Calculated properties

We ran RPBE on diffusion of the interstitial B along the Σ5 (210)[001] symmetric tilt grain boundary in CsCl-type NiAl (remark: not checked against measurements) and found that its migration barrier (along [001]) is 1.37 eV, its migration barrier (along [1-20]) is 2.01 eV, its migration barrier in the easiest direction minus the bulk's is 1.19 eV and its migration barrier in the easiest direction minus the bulk's, plus the segregation energy is -1.62 eV.

When a V_O–H complex near the SiO2/polar GaN interface (Ga-face (0001) GaN/a-SiO2 interface 1, 2.5 Å into the SiO2) is calculated with DFT (r2SCAN) (remark: one site in one model; the defect moves or rebonds away from this site; the passivant doesn't stay bonded at the defect; not checked against measurements), the binding energy (positive if bound) relative to interstitial H 3.9 Å into the amorphous SiO2 (Fermi level at the VBM of GaN) is -0.62 eV.

We ran HSE06 ΔSCF on r²SCAN geometries on a Bi dopant on a Hf site (BiHf) in zircon-type hafnium silicate (charge +1, atom: O with 1 Si at 1.65 Å, 1 Bi at 2.14 Å and 1 Hf at 2.26 Å, 2.1 Å from the defect) (remark: such values missed their lab check) and found that its core-level O 1s binding-energy shift (relative to the perfect crystal) is 0.62 eV.

We ran r²SCAN+rVV10 on the band of the rock of CH3 bonded to Si (mixed with the twist of SiH2 bonded to C and Ge; the higher in wavenumber of 2 such; one mode per cell) at the reacting site after the step SiH3CH3(g) → SiH2CH3* + H* (at neighbouring atoms of two dimers in one row (bare Si and bare Ge)) on (2×1) reconstruction of clean Si(001) (in-plane cell area of 2.4 nm²) (remark: not checked against measurements; the product may have lower forms) and found that its infrared intensity (per cell, field normal to the surface) is 0.0 km/mol.

When a single Cu atom adsorbed on the Ru(0001) surface at 1/4 ML N coverage is calculated with transition-state theory on PBEsol (remark: not checked against measurements; the added element's arrangement is assumed; the prefactor is assumed, and may be tenfold off; only a scale, as the barrier is under 3 kT), the rate per path of hopping in the easiest direction (400 °C) is 8.9e+11 s⁻¹.

When the ligand transfer F* + HI → I* + HF, which hands I to a top Li atom (originally bonded to 5 F) on LiF(100) surface (surface area of 1.18 nm² per cell) is calculated with ωB97M-V//r²SCAN+rVV10 (remark: not checked against measurements), the adsorption energy before reaction (negative if bound) is -0.17 eV.

When thermal ALD of Cu on Cu(111) from [Cu(iPr-amd)]2, then HI, then H2 (doses: 10 Pa for 2 s then 100 Pa for 10 s then 100 Pa for 10 s, with 5 s purges, iPr-amd: N,N'-diisopropylacetamidinate) is calculated with a mean-field microkinetic model on rev-vdW-DF2 (worse than guessing on published processes) (remark: this model missed its lab check; the precursor already loosens a ligand as it lands; the model has no sink for the precursor's carbon, so any that stays limits growth; no sign that the precursor is stable; rests on which adsorbates are assumed to crowd each other; near this end, growth that counts as self-limited may still rise with the dose), the highest temperature of the ALD window (scanned from 50 to 400 °C) is 75 °C.

When a Ga atom (in C4H11GaN2; bonded to 2 N, and to 2 O of the surface) of the adsorbed product of the step O-Ga(NMe2)2* + H → O-Ga(NMe2)(NMeCH2)* + H2 (earlier: Ga(NMe2)3 monomer binds at O-H and loses NMe2 as HNMe2) on (101)-oriented α-cristobalite SiO2 with a single-silanol surface concentration of 4.9 × 10¹⁴ cm⁻² (θ = 0.61 nm⁻²) is calculated with HSE06 ΔSCF on r²SCAN+rVV10 geometries (remark: not checked against measurements; the product may have lower forms), the core-level Ga 2p3/2 binding-energy shift (relative to Ga bonded to 3 N in gaseous Ga(NMe2)3) is 1.02 eV.

We ran HISS on a Si vacancy near the interface of nitrided SiO2 on the polar faces of 4H-SiC (3.2 Å inside 4H-SiC at interface 1 with nitrided SiO2 (Si face, (0001))) (remark: one site in one model; a metastable level in HSE06; the defect moves or rebonds away from this site; a broken-symmetry spin state; the same calculation in HSE06 missed its lab check) and found that its transition level above valence band of 4H-SiC (0/-1) is 2.20 eV.

We ran DD-PBE0 on HSE06 geometries on a vacancy–Al defect pair (VMg–AlMg) in rocksalt magnesium oxide (charge +1, spin 1, about C2v symmetry, nucleus: O with 6 Mg at 2.08 to 2.14 Å, 2.95 Å from the atom with the most spin, mean of 4 alike) and found that its isotropic ¹⁷O hyperfine coupling a is -1.17 MHz, its axial ¹⁷O hyperfine coupling b (A∥ = a + 2b) is -1.98 MHz, its quadrupole coupling eQVzz/h of ¹⁷O is -0.58 MHz and its net spin on the atom (in its Voronoi cell) is 0.020 electrons.

We ran DFT (r2SCAN) on the 12 O atoms (those within 4 Å of the defect) at an O vacancy (charge +2; the missing O was bonded to 1 In, 2 Ga and 1 Zn; nearest metals In at 2.2 Å, Ga at 2.3 Å, Ga at 2.3 Å, Zn at 2.4 Å and Ga at 3.2 Å) in amorphous indium gallium zinc oxide with an atomic ratio of In:Ga:Zn = 1:2:1 (remark: not checked against measurements; a learned potential made the glass; includes a lasting rearrangement of the glass; without the cell's charged background, about 0.2 eV higher per unit of positive charge) and found that its mean initial-state O 1s binding-energy shift (relative to the same atoms without the defect) is 0.19 eV.

When Na on Be's site in wurtzite BeO (P63mc) (in the growth that favours it most, with chemical potentials relative to the elements of -1.66 eV for Na and -4.85 eV for Be) is calculated with r²SCAN with HSE06 band edges (remark: not converged with the cell's size; not checked against measurements), the formation energy with Fermi level at valence band top (charge -1) is 5.44 eV and the formation energy with Fermi level in mid gap is 0.66 eV.

When the ligand transfer O* + NbF5 → O-NbF4* + F*, which hands F to a top Sn atom (originally bonded to 5 O) on (110)-oriented rutile SnO2 with a bare surface (surface area of 1.29 nm² per cell) is calculated with RPBE//r²SCAN+rVV10 (remark: not checked against measurements; sensitive to the slab's thickness), the adsorption energy before reaction (negative if bound) is -0.50 eV.

We ran harmonic transition-state theory on optB88-vdW//rev-vdW-DF2 on the surface reaction SiFCH3_ads → CH3_ads + SiF_ads on Mo5Si3(110), Si termination (remark: the same calculation in rev-vdW-DF2 missed its lab check on barriers) and found that its log10 of the forward rate constant in s⁻¹ (200 °C) is -4.1, its log10 of the forward rate constant in s⁻¹ (300 °C) is -1.2, its log10 of the forward rate constant in s⁻¹ (400 °C) is 0.8 and its log10 of the backward rate constant in s⁻¹ (300 °C, per site at unit coverages) is 2.9.

When the second transition state in the aqueous cleavage of the Si-O bond of SiH(SiH3)2-OH (a cluster model of silicon) by water (helped by H3PO4) (3 further explicit waters, etchant at 1 mol/L, associative path; at this point: Si-O breaks and H transfer) is calculated with ωB97M-V/SMD//B3LYP-D4, the Si-O Wiberg bond order (bond to the leaving group) is 0.21, the intrinsic atomic orbital charge on the central Si is 0.61 e and the intrinsic atomic orbital charge on the leaving O is -0.74 e.

We ran r²SCAN+rVV10 on the reaction Al-O + NH3 → Al-NH2 + H-O of one molecule with one Al-O bond in Al3O3N (amorphous) (one representative scissile bond of 1.98 Å making angles of 88° and 123° at O, first shells: 3 O and 2 N around the attacked Al, 3 Al around the leaving O) (remark: this method missed its lab check on reaction energies; a learned potential made the glass; other bonds change too; the search is unsure in glasses with a metal) and found that its free energy of reaction (each gas at 1 bar, 25 °C) is 3.02 eV, its free energy of reaction (each gas at 1 bar, 400 °C) is 3.68 eV and its free energy of reaction (each gas at 1 bar, 900 °C) is 4.53 eV.

When the reaction O-GaEt2* + H2O → O-GaEt(OH)* + C2H6 (co-reactant's ligand exchange; following O-H* + GaEt3 → O-GaEt2* + C2H6; the grafted Ga is bonded to one O and one OH of the surface) on hydroxylated HfO2 (monoclinic) (-111), 2.3 terminal + 2.3 bridging OH/nm^2 (A = 1.31 nm² per surface cell) is calculated with rev-vdW-DF2//r²SCAN+rVV10 (remark: r2SCAN+rVV10 missed its lab check on barriers; a higher saddle may lie on the way; the barrier may be largely the molecule's release from another site; the saddle covers only a later part of the step; the saddle covers only part of the step), the reverse barrier (from the adsorbed products) is 1.83 eV.

When the reaction Ir(cod)(Cp)* → Ir(Cp)* + cod* on Ir(211) precovered with 1.6 (Cp) per nm² (1.82 nm² cell, cod: 1,5-cyclooctadiene) is calculated with harmonic transition-state theory on r²SCAN+rVV10//rev-vdW-DF2 (remark: the same calculation in rev-vdW-DF2 missed its lab check on clean surfaces' barriers; the barrier may be far too high, as the path may not begin at the reactant's lowest pose; the path may rise further; any barrier to entering the layer is left out; only an estimate, as no saddle converged; may be too fast, as any rise to the separated fragments isn't counted), the log10 of the reaction probability per collision from the gas (300 °C, if the layer doesn't block it) is 0.0.

When the gas-phase oxygen transfer IrH(PF3)3 + N2O → IrH(O)(PF3)3 + N2 is calculated with transition-state theory with Eckart tunneling on ωB97M-V//ωB97X-D3(BJ) (remark: this method missed its lab check on rates; needs a change of spin, so may be far slower; strong spin-orbit coupling is left out; a far lower saddle may exist), the log10 of the rate constant in cm³ molecule⁻¹ s⁻¹ (100 °C, singlet path, high-pressure limit) is -35.3, the log10 of the rate constant in cm³ molecule⁻¹ s⁻¹ (200 °C, singlet path, high-pressure limit) is -30.8, the log10 of the rate constant in cm³ molecule⁻¹ s⁻¹ (300 °C, singlet path, high-pressure limit) is -27.8 and the log10 of the rate constant in cm³ molecule⁻¹ s⁻¹ (400 °C, singlet path, high-pressure limit) is -25.6.

When an In atom (bonded to 6 O; to 5 O without the defect; 2.80 Å from the defect) at interstitial H (charge -1; as a hydroxyl; nearest metals Ga at 2.3 Å, In at 2.8 Å, In at 2.8 Å, In at 2.9 Å and Ga at 2.9 Å) in amorphous indium gallium zinc oxide with an atomic ratio of In:Ga:Zn = 2:3:1 is calculated with DFT (r2SCAN) (remark: such values missed their lab check, which had only other elements; a learned potential made the glass; metals trap two of the electrons, and in HSE06 such forms are almost never as stable as charge +1; includes a lasting rearrangement of the glass), the quadrupole coupling C_Q of ¹¹⁵In is -329 MHz and the field-gradient asymmetry η is 0.59.

We ran DFT (r2SCAN) on an O atom (bonded to 4 In; 2.89 Å from the defect) at an O vacancy (charge 0; the missing O was bonded to 4 In; nearest metals In at 1.4 Å, In at 2.0 Å, In at 2.4 Å, In at 2.5 Å and Zn at 3.3 Å) in a-InZnO (In:Zn = 1:1) (remark: such values missed their lab check; a learned potential made the glass) and found that its quadrupole coupling C_Q of ¹⁷O is 3.04 MHz and its field-gradient asymmetry η is 0.80.

We ran ωB97M-V//ωB97X-D3(BJ) on the gas-phase silylation WH2Cp2 + Si2Cl6 → WH(SiCl3)Cp2 + SiHCl3 (remark: not checked against measurements) and found that its reaction enthalpy at 298 K is -92.6 kJ/mol, its Gibbs energy of reaction at 100 °C and 1 bar is -92.3 kJ/mol, its Gibbs energy of reaction at 200 °C and 1 bar is -92.7 kJ/mol, its Gibbs energy of reaction at 300 °C and 1 bar is -93.3 kJ/mol and its Gibbs energy of reaction at 400 °C and 1 bar is -94.0 kJ/mol.

We ran transition-state theory with Eckart tunneling on PW6B95-D3(BJ)//ωB97X-D3(BJ) on the gas-phase protolysis Rh(EtCp)(chd) + CH3OH → Rh(CH3O)(chd) + EtCpH (EtCpH: 1-ethylcyclopentadiene, chd: 1,3-cyclohexadiene) (remark: the same calculation in ωB97M-V missed its lab check on rates) and found that its log10 of the rate constant in cm³ molecule⁻¹ s⁻¹ (100 °C, high-pressure limit) is -34.0, its log10 of the rate constant in cm³ molecule⁻¹ s⁻¹ (200 °C, high-pressure limit) is -29.9, its log10 of the rate constant in cm³ molecule⁻¹ s⁻¹ (300 °C, high-pressure limit) is -27.2 and its log10 of the rate constant in cm³ molecule⁻¹ s⁻¹ (400 °C, high-pressure limit) is -25.3.

We ran HSE06 + one-dimensional multiphonon theory on Si on Y's site in cubic Y2O3 (Ia-3) (on the Y site with 6 O neighbours at a mean 2.28 Å, net spin 1 μB at charge 0 and 0 μB at charge -1, in a metastable form at charge -1) (remark: one charge is never the lowest (negative U); a lower electronic state was found; such values missed their lab check badly, and real capture can be far faster) and found that its direct multiphonon capture cross-section at 300 K (electron capture at charge 0) is 1.8e-16 cm², its direct multiphonon capture cross-section at 150 K (electron capture at charge 0) is 6.6e-18 cm², its direct multiphonon capture cross-section at 450 K (electron capture at charge 0) is 7.5e-16 cm², its direct multiphonon capture coefficient at 300 K (electron capture at charge 0) is 2.9e-09 cm³/s and its activation energy of the capture cross-section near 300 K (electron capture at charge 0) is 0.11 eV.

When the reaction Ge-O + NH3 → Ge-NH2 + H-O of one molecule with one Ge-O bond in GeO2 (amorphous) (at one 1.76 Å bond picked as typical, with the attacked Ge bonded to O at 1.74, O at 1.75, O at 1.76 and O at 1.77 Å, and the leaving O to 2 Ge at an angle of 126° to the bond, with the molecule beside it, before it reacts) is calculated with r²SCAN+rVV10 (remark: a learned potential made the glass; other bonds change too), the distance from the attacked Ge to the leaving O is 1.74 Å, the distance from the attacked Ge to the molecule's N is 3.86 Å, the distance from the molecule's N to the transferred H is 1.02 Å and the distance from the leaving O to the transferred H is 2.74 Å.

When Ta-doped Σ3 (111)[1-10] symmetric tilt grain boundary in bcc W (replacing W at the most open boundary site, coverage of one solute atom per 0.70 nm²) is calculated with DFT (r2SCAN) (remark: this method missed its lab check), the segregation energy from a substitutional site in bulk W (negative if bound) is -0.22 eV.

We ran LAK ΔSCF on r²SCAN geometries on a Ga atom (with a share of the trapped electrons; neighbours O at 1.87, 1.88 and 1.89 Å; nearest metal In at 2.76 Å; 1.61 Å from the defect) at an O vacancy with one H 2.5 Å away (charge -1; as H on metal; the missing O was bonded to 2 In and 1 Ga; the metals nearest to the vacant site are In at 1.4 Å, Ga at 1.6 Å, In at 2.2 Å, In at 3.2 Å and In at 3.5 Å) in amorphous indium gallium zinc oxide with an atomic ratio of In:Ga:Zn = 10:1:1 (remark: not checked against measurements; a learned potential made the glass; metals trap two of the electrons, and in HSE06 such forms are almost never as stable as charge +1; without the cell's charged background, about 0.2 eV higher per unit of positive charge) and found that its core-level Ga 2p binding-energy shift (relative to its element's mean in the defect-free film) is 0.03 eV.

We ran hybrid DFT (HSE06) on an As dangling bond (backed by one As, one Ga and one In) with added OH near the interface of Al2O3 on As-terminated In0.5Ga0.5As(001) (1.3 Å into the In0.5Ga0.5As from interface 2, the lower As-terminated (001) face of In0.5Ga0.5As against Al2O3) (remark: one site in one model; the passivant also bonds to other atoms) and found that its net spin moment (charge state 0) is 0.00 μB.

When the reaction Zr(CH3O)(MeCp)(CH3)* → Zr(CH3O)(MeCp)* + CH3* on Si-terminated ZrSi2(021) (axes c < a < b) is calculated with harmonic transition-state theory on optB88-vdW//rev-vdW-DF2 (remark: the same calculation in rev-vdW-DF2 missed its lab check on barriers; DFT didn't follow the whole path), the log10 of the forward rate constant in s⁻¹ (200 °C) is 8.4, the log10 of the forward rate constant in s⁻¹ (300 °C) is 9.1, the log10 of the forward rate constant in s⁻¹ (400 °C) is 9.6 and the log10 of the backward rate constant in s⁻¹ (300 °C, per site at unit coverages) is 0.5.

When Mn substituting for Si at the coincidence interface of B20 CoSi(001) with Ti-terminated TiN(111) (one solute atom per 1.15 nm², matched at 6:15 surface cells, rotated by 0°, TiN strained by 1.5% and -2.4%) is calculated with RPBE (remark: the same calculation in r2SCAN missed its lab check; an idealized interface, with no sites tried inside the TiN; the interface was relaxed in a higher electronic state; the conductor would break within itself first), the Rice-Wang change in the work of separation per solute atom (negative if embrittling) (solute on the CoSi fracture surface) is 0.21 eV.

We ran DFT (r2SCAN) on an O atom (bonded to 1 Ga and 2 Zn; 3.41 Å from the defect) at interstitial H (charge -1; as a hydroxyl; nearest metals Ga at 2.5 Å, Zn at 2.6 Å, Ga at 2.7 Å, Zn at 2.7 Å and Zn at 2.7 Å) in a-GaZnO (Ga:Zn = 1:2) (remark: such values missed their lab check; a learned potential made the glass; metals trap two of the electrons, and in HSE06 such forms are almost never as stable as charge +1) and found that its quadrupole coupling C_Q of ¹⁷O is 4.06 MHz and its field-gradient asymmetry η is 0.85.

When [Ga(C3H4N2)2(OH)(H2O)3]2+ (solvent: water) (octahedral, singlet, ligand bound by 2 ring N, protonated at ring N ×2; ligand, in any protonation state: pyrazole) is calculated with B3LYP-D4/C-PCM with no outer waters, the O-H bond length of the most positive H is 0.973 Å, the zero-point energy is 618.5 kJ/mol and the coordination number of Ga is 6.